Computed values

Compound  Method  Remark  log10 of the per-collision reaction probability at 100 °C in the high-pressure limit  log10 of the per-collision reaction probability at 200 °C in the high-pressure limit  log10 of the per-collision reaction probability at 300 °C in the high-pressure limit  log10 of the per-collision reaction probability at 400 °C in the high-pressure limit
homogeneous gas-phase protolytic reaction between Ta(NH$_{2}$)$_{2}$I$_{3}$ and NH$_{3}$ producing Ta(NH$_{2}$)$_{3}$I$_{2}$ and HI  transition-state theory with Eckart tunneling on ωB97M-V//ωB97X-D3(BJ)  this method missed its lab check on rates  -7.8  -7.1  -6.6  -6.3